| crystal | case | functional | remark | ¹⁷O quadrupole coupling constant (C_Q) [MHz] |
|---|---|---|---|---|
| amorphous In-Ga-Zn oxide (In:Ga:Zn = 2:1:2) | O atom (bonded to 2 In and 2 Zn; 2.75 Å from the defect) at interstitial H (charge -1; as a hydroxyl; nearest metals Zn at 2.5 Å, In at 2.6 Å, Ga at 2.6 Å, Zn at 2.6 Å and Zn at 2.7 Å) | HSE06 on r²SCAN geometries | such values missed their lab check; a learned potential made the glass; it may ionize in a larger cell; metals trap two of the electrons, and in HSE06 such forms are almost never as stable as charge +1 | 2.32 |